ZnTe (F-43m), Ni on Zn's site by r2SCAN+rVV10 => distance from the Ni atom to its nearest neighbour, Te (charge 0) 2.55 Å, displacement of the Ni atom from the lattice site (charge 0) 0.10 Å, distance from the Ni atom to its nearest neighbour, Te (charge -1) 2.53 Å, displacement of the Ni atom from the lattice site (charge -1) 0.03 Å